Within r2SCAN+rVV10, the band of the rock of CH3 bonded to N (the 3rd highest in wavenumber of 3 such; 2 modes per cell) at the reacting site after the step O-H* + SiMe2(NMe2)2 → O-SiMe2(NMe2)* + HNMe2 on hydroxylated (-111) surface of monoclinic HfO2 with 2.3 terminal OH/nm² and 2.3 bridging OH/nm² (simulation cell of 1.3 nm²) (remark: the product may have lower forms) is found to have a relative weight of the specified vibration in the band of 74 %.
Within r2SCAN-D4//ωB97X-D3(BJ), the gas-phase EI fragmentation WOBr2 + e⁻ → [WOBr]⁺ + Br + 2e⁻ (remark: not checked against measurements; a ground state's spin is unsure) is found to have a thermochemical onset at 0 K of 12.47 eV.
Within r2SCAN, Zn-doped rocksalt Al0.67Sc0.33N with 6.25% cation substitution and charge-compensating vacancies on 2.08% of the nitrogen sites (no applied stress, one SQS realization with cell contents Al29Sc16Zn3N47) (remark: not checked against measurements) is found to have an a-axis lattice parameter of 4.238 Å.
the gas-phase dissociative electron attachment e⁻ + AlCl(OMe) → AlCl + OCH3⁻ was studied in B2GP-PLYP-D3(BJ)//ωB97X-D3(BJ) (remark: not checked against measurements), where its thermochemical onset at 0 K equals 1.37 eV.
Within HSE06 on r2SCAN geometries, an In atom (bonded to 5 O at 2.06 to 2.25 Å) in amorphous In-Ga-Zn oxide (In:Ga:Zn = 2:1:1) (defect-free, quenched sample 2) (remark: such values missed their lab check, which had only other elements; a learned potential made the glass; the sign means little, as η is near 1) is found to have a quadrupole coupling constant C_Q of ¹¹⁵In of -307 MHz.
The reaction AcOH → OAc* + H* (by O-H scission; AcOH = acetic acid) on a-Ta2O5 with an OH site density of 4.7 sites/nm² (surface cell area 1.27 nm², p = 10 Pa) was studied in transition-state theory on rev-vdW-DF2//r2SCAN+rVV10 (remark: this method missed its lab check on sticking probabilities; one patch of a glass that a learned potential made; the product can fall back, so it assumes a further step that takes 1 s; the slab has a lower form; with estimated vibrations), where its log10 of the net rate per site in s⁻¹ at 150 °C, ignoring competing reactions equals -3.8, its log10 of the net rate per site in s⁻¹ at 250 °C, ignoring competing reactions equals -3.8, its log10 of the net rate per site in s⁻¹ at 350 °C, ignoring competing reactions equals -5.4 and its log10 of the net rate per site in s⁻¹ at 450 °C, ignoring competing reactions equals -6.7.
Within r2SCAN+rVV10, t-HfO2:Y (P42/nmc) with 6.25% Y on the cation sublattice and 1.56% charge-compensating V_O on the O sublattice (epitaxially strained to the (001) plane of the polar phase at -2% biaxial strain, in its own lowest-energy orientation, single Hf30Y2O63 SQS) is found to have an average volume per cation of 32.41 Å³ and a mean of the two in-plane normal stresses (positive in tension) of -7.6 GPa.
Within HSE06 (relaxed in HSE06) + transition-state theory with r2SCAN prefactors, an O vacancy in amorphous In-Zn oxide (In:Zn = 2:1) (mean over samples) (remark: a learned potential made the glass; not checked against measurements) is found to have an activation energy for defect diffusion (charge +2, 100–400 °C) of 1.13 eV.
the gas-phase ligand exchange CuI + BH3 → CuH + BH2I was studied in PW6B95-D3(BJ)//ωB97X-D3(BJ) (remark: not checked against measurements), where its molar reaction enthalpy ΔrH at T = 298 K equals 89.2 kJ mol⁻¹.
EtNH2 adsorbed on fluorinated α-Al2O3(0001), with 15.3 bridging F per nm² (coverage 0.73 per nm², intact) was studied in HSE06-D3//r2SCAN+rVV10 (remark: not checked against measurements), where its adsorption energy E_ads (negative = exothermic) equals -0.33 eV.
Within r2SCAN, an O atom (bonded to 1 In, 1 Ga and 1 Zn; 3.25 Å from the defect) at interstitial H (charge +1; as a hydroxyl; nearest metals Ga at 2.4 Å, Zn at 2.5 Å, Zn at 2.6 Å, Zn at 3.1 Å and Ga at 3.2 Å) in amorphous In-Ga-Zn oxide (In:Ga:Zn = 5:1:3) (remark: such values missed their lab check; a learned potential made the glass; includes a lasting rearrangement of the glass) is found to have a ¹⁷O C_Q of 4.80 MHz and an electric field gradient asymmetry parameter of 0.36.
the gas-phase EI fragmentation C2H4 + e⁻ → [C2H3]⁺ + H + 2e⁻ (parent molecule: ethylene) was studied in CCSD(T)//ωB97X-D3(BJ), where its thermochemical onset at 0 K equals 13.32 eV.
Within r2SCAN+rVV10, wurtzite AlN with Mg on 4.17% of the cation sites and O on 4.17% of the anion sites (stress-free, one quasi-random Al46Mg2N46O2 cell) is found to have a (Z*11 + Z*22)/2 of Al, mean, with axis 3 along c of 2.53 e, a mean transverse (Born) effective charge Z*T of Al for displacement and polarization along c of 2.68 e, a (Z*11 + Z*22)/2 of Mg, mean, with axis 3 along c of 1.86 e, a mean transverse (Born) effective charge Z*T of Mg for displacement and polarization along c of 2.06 e, a (Z*11 + Z*22)/2 of N, mean, with axis 3 along c of -2.51 e and a mean transverse (Born) effective charge Z*T of N for displacement and polarization along c of -2.66 e.
Within one-shot HSE06 on r2SCAN+rVV10 orbitals and geometries, a free-standing ZrO2 slab (parent phase: polar orthorhombic Pca21, orientation: (111), cation layers: 5) (polar along c, each face carrying 2 H2O per 46 Å² cell, with 1 H⁺ fewer on the positive face and 1 more on the negative face) (remark: this method missed its lab check; sensitive to the arrangement of H; the k-mesh can miss a band edge) is found to have an IP (bulk VBM, P⁺ surface) of 6.85 eV and an ionisation energy I from bulk Ev at the surface with negative bound charge of 7.32 eV.
Li adatom on a free-standing 1T-HfSe2 monolayer with a nearest-neighbour Se divacancy across the layer, one vacancy in the top and one in the bottom face was studied in r2SCAN+rVV10 (remark: this method missed its lab check; the empty opening is metastable), where its Eb at the lowest-energy site, relative to the free atom (positive = bound) equals 2.40 eV, its saddle-point energy for permeation relative to the free atom equals -1.09 eV, its formation energy at the most stable site, referenced to bulk Li equals -0.78 eV, its saddle-point energy for Li permeation through the sheet, relative to bulk Li equals 0.53 eV, its energy of the lowest-energy site referenced to the adatom on the pristine sheet equals 0.28 eV and its saddle-point energy for permeation through the sheet, relative to an adatom on the pristine sheet equals 1.60 eV.
Within PBE0-D3(BJ)//ωB97X-D3(BJ), the reactant complex of the gas-phase protolysis Ni(acac)2 + N2H4 → Ni(NH2NH)(acac) + Hacac (triplet; Hacac: acetylacetone (enol), acac: acetylacetonate) (remark: not checked against measurements; a ground state's spin is unsure) is found to have a 298 K enthalpy referenced to the isolated reactants of -81.0 kJ mol⁻¹.